Simulation summary

C7H4Cl2O in P2_1, biaxial ε∥ = -3%, (001) plane | rVV10 (remark: doubtful) | harmonic average of the effective mass of holes over crystal directions 2.165 m_0
Pt2SnS3Se3 in P3m1 | DFT-LDA | harmonic average of the effective mass of holes over crystal directions 1.086 m_0
Ruddlesden-Popper Sr2SnO4 in I4/mmm | MVS | harmonic average of the effective mass of holes over crystal directions 1.407 m_0
chalcopyrite silver aluminum ditelluride | r2SCAN-L | harmonic average of the effective mass of holes over crystal directions 0.339 m_0
Rb6H4ClF in C2/m, in the unit cell of K6H4ClF | r2SCAN meta-GGA (remark: doubtful) | harmonic average of the effective mass of holes over crystal directions 1.685 m_0
Bi4SnS7 in Cm | r2SCAN meta-GGA | harmonic average of the effective mass of holes over crystal directions 0.464 m_0
PbZn6S7 in R3m | r2SCAN meta-GGA | harmonic average of the effective mass of holes over crystal directions 0.569 m_0
As4SO7 in P-1, in the unit cell of P4SO7 | r2SCAN+D3(BJ) (remark: doubtful) | harmonic average of the effective mass of holes over crystal directions 1.656 m_0
Al2TeS4 in C2/m | r2SCAN+D3(BJ) | harmonic average of the effective mass of holes over crystal directions 0.922 m_0
bismuth orthoniobate (BiNbO4) in Cmc2_1, biaxial ε∥ = +1.5%, (001) plane | r2SCAN meta-GGA | harmonic average of the effective mass of holes over crystal directions 1.399 m_0 | strain energy Es 4.488 meV per atom | mean in-plane stress (negative in compression) 3.742 GPa
Al5P2AsSb2 in Imm2 | DFT (PBEsol) | harmonic average of the effective mass of holes over crystal directions 0.240 m_0 | Hill shear modulus 36.05 GPa | Young's modulus (Voigt–Reuss–Hill average) 91.98 GPa | polycrystalline Poisson's ratio ν (Hill average) 0.276 | empirical Vickers hardness estimate 5.443 GPa
BiPb2LaO6 in R-3 | DFT-LDA (remark: doubtful) | harmonic average of the effective mass of holes over crystal directions 3.653 m_0
aluminium hydride (AlH3) in R-3c | DFT-LDA | harmonic average of the effective mass of holes over crystal directions 1.346 m_0
C26H18N4Ni in Cmc21, at 4.5 GPa | TM | harmonic average of the effective mass of holes over crystal directions 1.979 m_0
PbMg5Se4Te2 in P3m1 | DFT (PBEsol) (remark: doubtful) | harmonic average of the effective mass of holes over crystal directions 0.520 m_0
TaCsAs2O8 in C2/m, biaxial ε∥ = -0.5%, (010) plane | r2SCAN meta-GGA (remark: doubtful) | harmonic average of the effective mass of holes over crystal directions 4.224 m_0